DFT results

Task: estimate the HSE06 on r2SCAN geometries result for an H atom (neighbours Ga at 1.65 Å (which has 3 O), Zn at 1.75 Å (3 O); nearest O at 2.54 and 2.62 Å) at an O vacancy holding two H (charge 0; as two H on metals; the missing O was bonded to 2 In, 1 Ga and 1 Zn; nearest metals Zn at 1.7 Å, Ga at 2.0 Å, In at 2.8 Å, In at 2.8 Å and In at 3.2 Å) in amorphous 3:2:1 indium-gallium-zinc oxide (remark: such values missed their lab check, which had only other elements; a learned potential made the glass; includes a lasting rearrangement of the glass).
Answer: C_Q (e²qQ/h) of ²H 0.090 MHz and η (EFG) 0.07

Q: What does LAK on r2SCAN geometries give for an H atom (of a hydroxyl; nearest O at 1.002 and 1.57 Å; its O has Ga at 1.83 Å (which has 4 O), Zn at 1.98 Å (4 O)) at an O vacancy holding two H (charge +2; as one H on metal and a hydroxyl; the missing O was bonded to 2 Ga and 1 Zn; nearest metals Ga at 1.9 Å, Ga at 1.9 Å, Ga at 2.9 Å, Zn at 3.0 Å and Zn at 3.3 Å) in amorphous GaZnO_x (Ga/Zn = 1/2) (remark: such values missed their lab check, which had only other elements; a learned potential made the glass)?
A: The C_Q (e²qQ/h) of ²H is 0.183 MHz and the η (EFG) is 0.10.